DFT results

Task: estimate the HSE result for a MgAu<sub>2</sub>Bi(110) slab (P4/mmm, tetragonal) (slab thickness = 4.8 Å).
Answer: work function 3.8 eV

Q: What does r²SCAN give for a Pd<sub>5</sub>Cu<sub>4</sub>(101) slab (I4/mmm, tetragonal) (slab thickness = 13.4 Å)?
A: The work function is 4.9 eV.

Q: What does DFT-LDA give for a Ca<sub>2</sub>Zn<sub>3</sub>Al(10-10) slab (P6<sub>3</sub>/mmc, hexagonal) (slab thickness = 9.6 Å)?
A: The work function is 1.9 eV.

Task: estimate the HSE result for a Zr<sub>3</sub>Co<sub>2</sub>Ga<sub>4</sub>(010) slab (C2/m, monoclinic) (slab thickness = 8.1 Å).
Answer: work function 4.2 eV